{"formula": "near-interface Ga dangling bond (three N neighbours) with an extra H, Si3N4 on polar-face GaN", "case": "0.6 Å from the Si3N4/Ga-face GaN(0001) interface (interface 1), on the GaN side", "xc": "HISS", "remark": "one site in one model; shallow levels aren't counted; a lower structure may be missing; a form with H as a separate proton is probably lower", "thermodynamically stable charge state for all Fermi levels in the GaN gap [e]": 0.00}
{"formula": "amorphous indium gallium zinc oxide with an atomic ratio of In:Ga:Zn = 2:3:1", "case": "O atom (bonded to 1 In, 1 Ga and 1 Zn at 1.94 to 2.15 Å), non-defective cell, melt-quench realization 5", "xc": "r2SCAN with semicore states", "remark": "such values missed their lab check; a learned potential made the glass", "¹⁷O quadrupolar coupling constant C_Q [MHz]": 4.08}
{"formula": "Ge-O bond cleavage in GeH(SiH3)2-OH by OH⁻(aq), with GeH(SiH3)2-OH as a model cluster for SiGe", "case": "associative attack at 1 molar etchant, with 3 more water molecules included explicitly", "xc": "r2SCAN-D4/SMD//B3LYP-D4", "remark": "this method missed its lab check", "Gibbs free energy of the reactant complex relative to the separated reactants at 25 °C [kJ mol⁻¹]": 4.0, "free energy of TS1 (Ge–O formation with H transfer) relative to the isolated reactants at 25 °C [kJ mol⁻¹]": 28.4, "free energy ΔG of the reaction intermediate referenced to infinitely separated reactants (adduct, 25 °C) [kJ mol⁻¹]": 28.7, "ΔG‡ of the second TS (Ge–O scission with H transfer, 25 °C) measured from the separated reactants [kJ mol⁻¹]": 32.4, "Gibbs free energy of the product complex relative to the separated reactants at 25 °C [kJ mol⁻¹]": 3.8}
{"formula": "Si3H8* → SiH3SiH2SiH2* + H* on the Si-terminated tetragonal MoSi2(112) surface with 4.0 N(CH3)2/nm² preadsorbed", "case": "in-plane cell area 1.24 nm²", "xc": "RPBE//rev-vdW-DF2", "remark": "it binds differently on the clean surface", "ΔΔE_TS (covered − clean, each vs. gas phase) [eV]": 1.08}